Calculated properties

gas-phase dissociative ionization e⁻ + Al(CH2SiMe3)Cl2 → AlCl2 + CH2SiMe3⁺ (rearranged) + 2 e⁻
functional: CCSD(T)//ωB97X-D3(BJ)
remark: not checked against measurements
reaction threshold energy from thermochemistry at 0 K: 10.19 eV

gas-phase ion-pair formation e⁻ + Mg(NHMe)(NEtMe) → Mg(NEtMe)⁻ + NHMe⁺ (rearranged) + e⁻
functional: CCSD(T)//ωB97X-D3(BJ)
remark: not checked against measurements
reaction threshold energy from thermochemistry at 0 K: 8.05 eV

gas-phase dissociative ionization e⁻ + Te(NMe2) → Te + NMe2⁺ (rearranged) + 2 e⁻
functional: CCSD(T)//ωB97X-D3(BJ)
remark: not checked against measurements
reaction threshold energy from thermochemistry at 0 K: 7.58 eV

gas-phase ion-pair formation e⁻ + MgCp(OSiMe3) → MgCp⁺ + OSiMe3⁻ + e⁻
functional: r2SCAN-D4//ωB97X-D3(BJ)
remark: not checked against measurements
reaction threshold energy from thermochemistry at 0 K: 8.62 eV

the gas-phase dissociative electron attachment e⁻ + AsMe2(NEtMe) → AsMe(NEtMe)⁻ + CH3
functional: CCSD(T)//ωB97X-D3(BJ)
remark: not checked against measurements
reaction threshold energy from thermochemistry at 0 K: 1.84 eV

gas-phase dissociative electron attachment e⁻ + Co(NH2)(iPr-amd) → Co(iPr-amd)⁻ + NH2, iPr-amd: N,N'-diisopropylacetamidinato
functional: PBE0-D3(BJ)//ωB97X-D3(BJ)
remark: not checked against measurements; a ground state's spin is unsure
reaction threshold energy from thermochemistry at 0 K: 3.15 eV

gas-phase dissociative ionization e⁻ + BCl2(hfac) → BCl(hfac) + Cl⁺ + 2 e⁻, hfac: hexafluoroacetylacetonato
functional: ωB97M-V//ωB97X-D3(BJ)
remark: not checked against measurements
reaction threshold energy from thermochemistry at 0 K: 15.59 eV

gas-phase ion-pair formation e⁻ + WCl5(OtBu) → WCl5⁻ + OtBu⁺ (rearranged) + e⁻
functional: PBE0-D3(BJ)//ωB97X-D3(BJ)
remark: not checked against measurements
reaction threshold energy from thermochemistry at 0 K: 5.54 eV

the gas-phase ion-pair formation e⁻ + AlCl2(hmds) → AlCl(hmds)⁺ (rearranged) + Cl⁻ + e⁻, hmds: bis(trimethylsilyl)amido
functional: r2SCAN-D4//ωB97X-D3(BJ)
remark: not checked against measurements
reaction threshold energy from thermochemistry at 0 K: 7.44 eV

the gas-phase ion-pair formation e⁻ + MoO2Cl2(OH2) → MoO2Cl(OH2)⁺ + Cl⁻ + e⁻
functional: CCSD(T)//ωB97X-D3(BJ)
remark: not checked against measurements; some of this molecule's thresholds have a large triples correction
reaction threshold energy from thermochemistry at 0 K: 7.78 eV

the gas-phase dissociative electron attachment e⁻ + CuCp(N2) → Cu(N2) + Cp⁻
functional: CCSD(T)//ωB97X-D3(BJ)
remark: not checked against measurements; some of this molecule's thresholds have a large triples correction; a ligand is only loosely held, with no true bond
reaction threshold energy from thermochemistry at 0 K: 2.05 eV

gas-phase dissociative electron attachment e⁻ + SnMe2(NMe2) → SnMe2 + NMe2⁻
functional: CCSD(T)//ωB97X-D3(BJ)
remark: not checked against measurements
reaction threshold energy from thermochemistry at 0 K: 1.11 eV

gas-phase dissociative ionization e⁻ + MnCp2 → MnCp⁺ + Cp + 2 e⁻
functional: CCSD(T)//ωB97X-D3(BJ)
remark: not checked against measurements; some of this molecule's thresholds have a large triples correction; a ground state's spin is unsure
reaction threshold energy from thermochemistry at 0 K: 9.85 eV

gas-phase dissociative ionization e⁻ + SiH(NMe2)3 → SiH(NMe2)2 + NMe2⁺ (rearranged) + 2 e⁻
functional: B2GP-PLYP-D3(BJ)//ωB97X-D3(BJ)
remark: not checked against measurements
reaction threshold energy from thermochemistry at 0 K: 9.85 eV

dissociative electron capture by gaseous TaCl4Br to give TaCl3Br + Cl⁻
functional: CCSD(T)//ωB97X-D3(BJ)
remark: not checked against measurements
reaction threshold energy from thermochemistry at 0 K: 0.05 eV

gas-phase dissociative electron attachment e⁻ + Cu(nacnac)(OH2) → Cu(OH2)⁻ (as loosely held pieces) + nacnac, nacnac: N,N'-dimethyl-2,4-pentanediiminato
functional: B2GP-PLYP-D3(BJ)//ωB97X-D3(BJ)
remark: not checked against measurements; spin-contaminated
reaction threshold energy from thermochemistry at 0 K: 2.63 eV